formula & case & functional & remark & result \\
\hline
amorphous In-Ga-Zn oxide (In:Ga:Zn = 2:1:2) & hydroxyl's O at interstitial H (charge +1) & r2SCAN & such values missed their lab check; a learned potential made the glass; some sites aren't minima in HSE06; some sites include a lasting rearrangement of the glass & ¹⁷O NMR quadrupolar coupling magnitude abs(C_Q), averaged over 28 sites 5.15 MHz; minimum magnitude of the ¹⁷O quadrupolar coupling constant C_Q over 28 sites 2.99 MHz; unsigned ¹⁷O QCC (C_Q), max. over 28 sites 6.85 MHz; site-to-site variation in the absolute ¹⁷O quadrupole coupling constant C_Q (1σ, 28 sites) 1.04 MHz; ¹⁷O quadrupole coupling constant magnitude C_Q averaged over the 4 sites where the ¹⁷O bonds to 2 In 5.95 MHz; average magnitude of C_Q = e²qQ/h for ¹⁷O over the 3 sites with a bonding environment of 2 In and 1 Ga 3.84 MHz \\
amorphous oxide of In and Zn in the atomic ratio 1:2 & hydroxyl's O at interstitial H (charge -1; with two electrons trapped on metals) & LAK on r²SCAN geometries & such values missed their lab check; a learned potential made the glass; most sites may ionize in a larger cell; most sites include a lasting rearrangement of the glass; most sites are probably less stable than at charge +1 & average magnitude of C_Q = e²qQ/h for ¹⁷O over the 8 sites with a bonding environment of 1 In and 2 Zn 5.80 MHz; ¹⁷O quadrupole coupling constant magnitude C_Q averaged over the 3 sites where the ¹⁷O bonds to 2 Zn 5.78 MHz; ¹⁷O quadrupole coupling constant magnitude C_Q averaged over the 7 sites where the ¹⁷O bonds to 3 Zn 6.13 MHz \\